Calculated properties

| crystal | symmetry | theory | energy spacing of the two uppermost valence bands [eV] |
|---|---|---|---|
| CaNb2O6 | P-31m | r²SCAN | 0.00 |
| C13H10N4S | C2/c | r2SCAN+rVV10 | 0.03 |
| CsRbPbBr4 | I4mm | r2SCAN+rVV10 | 1.16 |
| Ba3La4O9 | R3 | r²SCAN | 0.07 |
| C13H18N2O4S | P-1 | r2SCAN+rVV10 | 0.00 |
| LiAuO2 | I4122 | r²SCAN | 0.00 |
| TaTeBr9 | P2_1/m | r2SCAN+rVV10 | 0.00 |
| C13H16N2O9 | P2_1 | r2SCAN+rVV10 | 0.00 |
| Ho3CuSnS7 | P6_3 | r²SCAN | 0.00 |
| SrNiTeO6 | P312 | r2SCAN+U | 0.02 |
| C5H8O5 | C2 | r2SCAN+rVV10 | 0.28 |
| Sc2Hf2O7 | C2/m | r²SCAN | 0.12 |
| FeGa3 (iron trigallide) | P4_2/mnm | r²SCAN | 0.00 |
| C21H30AgF6Sb | R3 | r2SCAN+rVV10 | 0.00 |
| CuGaO2 | Pna21 | r²SCAN | 0.00 |
| NaMg3(HPO4)2(PO4) | C2/c | r²SCAN | 0.00 |
| Na3Tm2BiSe6 | C2/m | r2SCAN+rVV10 | 0.11 |
| Cs2AgIrCl6 | Fm-3m | r2SCAN+rVV10 | 0.00 |
| RbTiBr5 | Imm2 | r2SCAN+rVV10 | 0.14 |
| JBW-type silica | - | r²SCAN | 0.00 |
| K2AsP2 | Fmmm | r2SCAN+rVV10 | 0.91 |
| half-Heusler hafnium nickel tin | - | r²SCAN | 0.00 |
| BaVO2(PO4) | P2_1/c | r²SCAN | 0.00 |
| Cs2ThI6 | Fm-3m | r2SCAN+rVV10 | 0.00 |